First-principles data

[r2SCAN+rVV10] Si(100)-(2×1), with one H on each dimer atom, etch step (*Si)2(*SiH)Si(NH2) + H2O(g) → (*Si)2Si(NH2)(OH) + *SiH2 (H2O breaking the Si-Si dimer bond), 1.18 nm² cell: change Δp in the outward component of the cell's electric dipole moment from the starting surface to the activated complex = 0.21 e Å, Hirshfeld charge of the reacting O in the TS = -0.15 e, Hirshfeld charge of the reacting H in the TS = 0.12 e, change in outward dipole moment per cell from the initial surface to the adsorbed products = -0.01 e Å
[r2SCAN+rVV10] amorphous SiO₂ with a surface OH density of 4.1 nm⁻², etch step (*O)3Si(OH) + H3PO4(g) → (*O)2Si(OH)(OPO(OH)2) + *OH (H3PO4 breaking the Si-O back bond), at the Si atom initially coordinated to four O atoms at 1.59, 1.62, 1.64 and 1.65 Å, breaking the 1.65 Å bond, 1.45 nm² supercell (remark: one patch of a glass that a learned potential made; one site of one small amorphous model; the surface is metastable, as it has a lower form): change in outward dipole moment per cell from the initial surface to the adsorbed products = 0.64 e Å
[r2SCAN+rVV10] β-Si₃N₄(0001) with a mixed termination of 6.0 NH₂ nm⁻² and 6.0 NH nm⁻², etch step (*N)2(*NH)Ti(NH2) + HCl(g) → (*N)2(*NH)TiCl + NH3(g) (HCl replacing NH2; Ti in place of the reacting Si atom), A_cell = 1.50 nm²: outward surface dipole change per cell from before to after the step, with any gas-phase product removed = -0.37 e Å
[r2SCAN+rVV10] (100) surface of Si₀.₅Ge₀.₅ in the 2×1 reconstruction with one H at each end of every dimer, etch step (*Si)2(*SiH)Ge(OH) + H2O(g) + H2O(g) → (*Si)(*SiH)Ge(OH)2 + *SiH + H2O(g) (H2O breaking the Ge-Si back bond, with a second H2O as the proton's relay), reacting Ge: initial d(Ge-O) = 1.81 Å, d(Ge-Si) = 2.40, 2.41, 2.46 Å, 2.41 Å bond broken, 1.22 nm² supercell (remark: one random arrangement of the alloy): change Δp in the outward component of the cell's electric dipole moment from the starting surface to the activated complex = 0.22 e Å, Hirshfeld charge of the reacting Si in the TS = -0.06 e, Hirshfeld charge of the reacting Ge in the TS = 0.28 e, outward surface dipole change per cell from before to after the step, with any gas-phase product removed = 0.01 e Å